DFT results

Formula & Space group & System & Theory & Defect formation enthalpy ΔH_f [eV] \\
\hline
As2O6Sr & P-31m & neutral missing oxygen atom, O-rich & r²SCAN & 4.17 \\
N4SnSr4 & P-1 & neutral missing nitrogen atom, N-rich & r²SCAN & 1.09 \\
perovskite O3RuY & - & neutral missing oxygen atom, O-rich & r²SCAN & 4.53 \\
CsCuLa2Se4 & Cmcm & neutral missing selenium atom, Se-rich & r2SCAN+rVV10 & 3.88 \\
ScTi9N9 & P-1 & neutral N vacancy, N-rich & r²SCAN & 3.26 \\
Cu2MgSSe3Si & Cm & neutral missing sulfur atom, S-rich & r²SCAN & 3.28 \\
InN2Zr3 & P63/mmc & neutral missing nitrogen atom, N-rich & r²SCAN & 3.73 \\
MgN4Zr3 & I4/mmm & neutral missing nitrogen atom, N-rich & r²SCAN & 3.98 \\
Al3Ge2PtY3 & P-62m & neutral missing aluminum atom, Al-rich & r²SCAN & 0.88 \\
N3Ti4Zn & P63/mmc & neutral missing nitrogen atom, N-rich & r²SCAN & 3.17 \\
wolframite-type O4ScTa & - & neutral missing oxygen atom, O-rich & r²SCAN & 6.57 \\
Fe13Si3 & Pm-3m & neutral Fe vacancy, Fe-rich & r²SCAN & 1.04 \\